Calculated properties

| formula | functional | net spin moment [μB per atom] |
|---|---|---|
| C15 Co2Ti | LDA | 0.00 |